DFT results

Calculations on the etch step (*N)2(*NH)Ge(NH2) + HF(g) → (*N)2(*NH)GeF + NH3(g) (HF replacing NH2; Ge in place of the reacting Si atom) on (0001) surface of β-Si<sub>3</sub>N<sub>4</sub> terminated by NH<sub>2</sub> (6.0 nm⁻²) and NH (6.0 nm⁻²) (1.50 nm² cell) with r2SCAN+rVV10 yield a calculated energy gap E<sub>g</sub> of the thin slab with its surface states prior to the reaction of 3.70 eV and a calculated thin-slab band gap including surface states after the reaction step and removal of any gaseous product of 3.90 eV.
With r2SCAN+rVV10, we obtain for the reaction O-SiH2(NEt2)* + OH → O-SiH(NEt2)* + H2O (hydrogen abstraction by a radical; following O-H* + SiH2(NEt2)2 → O-SiH2(NEt2)* + HNEt2; the grafted Si is bonded to one O of the surface) on SiO<sub>2</sub>(101) (α-cristobalite, 4.9 single silanols/nm²) (1.63 nm² cell) a calculated initial band gap E<sub>g</sub> of the thin slab with its surface states of 5.18 eV and a calculated band gap of the thin slab after the reaction step (surface states included, any gas-phase product removed) of 2.30 eV.
Calculations on the etch step (*GeCl)(*Si)2SiCl + HCl(g) → (*Si)2SiCl2 + *GeHCl (HCl breaking the Si-Ge dimer bond) on Si<sub>0.5</sub>Ge<sub>0.5</sub>(100)(2×1) with two Cl per dimer (one on each atom) (at the Si that starts bonded to Cl at 2.05, Si at 2.34, Si at 2.36 and Ge at 2.47 Å, whose 2.47 Å bond breaks, 1.22 nm² cell) with r2SCAN+rVV10 (remark: its k-points omit Γ, so the gap may be too wide; one random arrangement of the alloy) yield a calculated energy gap E<sub>g</sub> of the thin slab with its surface states prior to the reaction of 1.48 eV, a calculated gap between the highest occupied and lowest unoccupied levels of the thin slab at the TS, including surface states of 1.37 eV and a calculated HOMO–LUMO gap of the thin slab with the reaction products adsorbed, including surface states of 1.53 eV.
Calculations on the reaction PH2C(CH3)3(g) → PHC(CH3)3* + H* (dissociative adsorption; PHC(CH3)3 goes to the In atom and H to the P atom) at two top atoms that surface each other across a trough (bare In and bare P) on clean InP(110) (1.47 nm² cell) with HSE06-D3(BJ)//r2SCAN+rVV10 (remark: its k-points omit Γ, so the gap may be too wide) yield a calculated initial band gap E<sub>g</sub> of the thin slab with its surface states of 2.37 eV, a vacuum-referenced highest occupied level of the unreacted slab of -5.83 eV, a pre-reaction slab LUMO (vs. vacuum) of -3.46 eV, a calculated gap between the highest occupied and lowest unoccupied levels of the thin slab at the transition state (surface states included) of 2.27 eV and a calculated HOMO–LUMO gap of the thin slab with adsorbed reaction products (including surface states) of 2.19 eV.
Calculations on the etch step (*Si)2(*SiCl)SiCl + HCl(g) → (*Si)2SiCl2 + *SiHCl (HCl breaking the Si-Si dimer bond; doped with P; P in place of a subsurface Si, two bonds from the site) on Si(100)-(2×1), with one Cl on each dimer atom (1.18 nm² cell) with HSE06-D3(BJ)//r2SCAN+rVV10 (remark: a state is metallic, and so sensitive to the k-mesh; for very heavy doping, and the dopant's effect is uncertain by about 0.1 eV; its electronic state is in doubt; its k-points omit Γ, so the gap may be too wide) yield a calculated HOMO–LUMO gap of the thin slab with the reaction products adsorbed, including surface states of 0.00 eV.
With HSE06-D3(BJ)//r2SCAN+rVV10, we obtain for the etch step (*O)SiF3 + HF(g) → *OH + SiF4(g) (HF breaking the last Si-O back bond; once the site has reacted with 2 HF; the site also has a dative bond to *NH2) on amorphous Si2N2O with 1.7 NH2, 3.4 OH and 3.4 NH per nm² (at the Si that starts bonded to F at 1.64, F at 1.64, F at 1.67, N at 1.75 and O at 1.77 Å, whose 1.77 Å bond breaks, 1.18 nm² cell) (remark: one patch of a glass that a learned potential made; one site of one small amorphous model; the reference surface relaxed to a lower form; the surface is metastable, as it has a lower form) a calculated energy gap E<sub>g</sub> of the thin slab with its surface states prior to the reaction of 5.27 eV, a vacuum-aligned HOMO level of the starting slab of -6.76 eV and an E<sub>LUMO</sub> (slab, before reaction, vs. vacuum) of -1.49 eV.
With r2SCAN+rVV10, we obtain for the etch step HBr(g) → Br (on 1 Zr) + H (on 1 O) (HBr splitting its H-Br bond, starting over Zr and O) on hydroxylated monoclinic ZrO2(-111), with 4.5 bridging OH per nm² (1.33 nm² cell) a calculated energy gap E<sub>g</sub> of the thin slab with its surface states prior to the reaction of 4.43 eV and a calculated HOMO–LUMO gap of the thin slab with the reaction products adsorbed, including surface states of 4.17 eV.
Calculations on a neutral Ga atom on Si's site in H-covered 4H-SiC(0001) (0.98 nm² cell) with HSE06-D3(BJ)//r2SCAN+rVV10 (remark: its k-points omit Γ, so the gap may be too wide) yield a calculated gap of the thin slab with its surface states (with Ga in the top atomic layer, without that site's H) of 3.33 eV, a highest occupied level of the slab (with Ga in the top atomic layer, without that site's H, relative to vacuum) of -6.40 eV and a lowest unoccupied level of the slab (with Ga in the top atomic layer, without that site's H, relative to vacuum) of -3.08 eV.
With HSE06-D3(BJ)//r2SCAN+rVV10, we obtain for the etch step CH2F2(g) → CH2 (on 1 N) + 2 F (each on 1 Al) (CH2F2 breaking its C-F bond) on bare AlN(10-10) (0.93 nm² cell) a calculated energy gap E<sub>g</sub> of the thin slab with its surface states prior to the reaction of 3.89 eV, a vacuum-aligned HOMO level of the starting slab of -6.34 eV, an E<sub>LUMO</sub> (slab, before reaction, vs. vacuum) of -2.45 eV, a calculated gap between the highest occupied and lowest unoccupied levels of the thin slab at the TS, including surface states of 2.49 eV and a calculated HOMO–LUMO gap of the thin slab with the reaction products adsorbed, including surface states of 3.98 eV.
Calculations on the reaction SiH4(g) → SiH3* + H* (dissociative adsorption; SiH3 goes to the P atom and H to the Ga atom) at two bonded surface atoms (bare Ga and bare P) on bare GaP (110) surface (1.25 nm² cell) with r2SCAN+rVV10 (remark: its k-points omit Γ, so the gap may be too wide) yield a calculated initial band gap E<sub>g</sub> of the thin slab with its surface states of 1.87 eV and a calculated HOMO–LUMO gap of the thin slab with adsorbed reaction products (including surface states) of 1.93 eV.
With HSE06-D3(BJ)//r2SCAN+rVV10, we obtain for the etch step F2(g) → F (on 1 S) + F (on 3 Mo) (F2 breaking its F-F bond) on monolayer MoS2, with one top S in 16 missing (1.40 nm² cell) (remark: its k-points omit Γ, so the gap may be too wide) a calculated energy gap E<sub>g</sub> of the thin slab with its surface states prior to the reaction of 1.68 eV, a vacuum-aligned HOMO level of the starting slab of -6.28 eV, an E<sub>LUMO</sub> (slab, before reaction, vs. vacuum) of -4.60 eV and a calculated HOMO–LUMO gap of the thin slab with the reaction products adsorbed, including surface states of 1.66 eV.
With r2SCAN+rVV10, we obtain for a neutral Sn atom on Si's site in H-covered Si(110) (1.25 nm² cell) (remark: its k-points omit Γ, so the gap may be too wide) a calculated gap of the thin slab with its surface states (with Sn in the sixth atomic layer) of 1.48 eV.
With r2SCAN+rVV10, we obtain for the reaction H2 → H* + H* (dissociative adsorption) on non-crystalline InGaZnO<sub>4</sub> with an adsorbate-free surface (1.16 nm² cell) (remark: one patch of a glass that a learned potential made) a calculated initial band gap E<sub>g</sub> of the thin slab with its surface states of 1.92 eV and a calculated gap between the highest occupied and lowest unoccupied levels of the thin slab at the transition state (surface states included) of 1.99 eV.
Calculations on the reaction Hf(NMe2)4 → Hf(NMe2)3* + NMe2* (dissociative adsorption) on non-crystalline HfO<sub>2</sub> with an adsorbate-free surface (1.19 nm² cell) with HSE06-D3(BJ)//r2SCAN+rVV10 (remark: one patch of a glass that a learned potential made; the saddle covers only a later part of the step; the saddle may be that of another motion) yield a calculated gap between the highest occupied and lowest unoccupied levels of the thin slab at the transition state (surface states included) of 4.04 eV.
With r2SCAN+rVV10, we obtain for the etch step HF(g) → F (on 1 Ga) + H (on 1 N) (HF splitting its H-F bond, starting over Ga and N) on clean GaN(10-10) surface (0.99 nm² cell) a calculated energy gap E<sub>g</sub> of the thin slab with its surface states prior to the reaction of 1.92 eV and a calculated HOMO–LUMO gap of the thin slab with the reaction products adsorbed, including surface states of 1.98 eV.
Calculations on the etch step Cl2(g) → Cl (on 1 Mg) + Cl (on 1 O) (Cl2 breaking its Cl-Cl bond) on bare MgO(100) (1.41 nm² cell) with HSE06-D3(BJ)//r2SCAN+rVV10 yield a calculated energy gap E<sub>g</sub> of the thin slab with its surface states prior to the reaction of 4.87 eV, a vacuum-aligned HOMO level of the starting slab of -6.11 eV, an E<sub>LUMO</sub> (slab, before reaction, vs. vacuum) of -1.24 eV, a calculated gap between the highest occupied and lowest unoccupied levels of the thin slab at the TS, including surface states of 2.54 eV and a calculated HOMO–LUMO gap of the thin slab with the reaction products adsorbed, including surface states of 2.57 eV.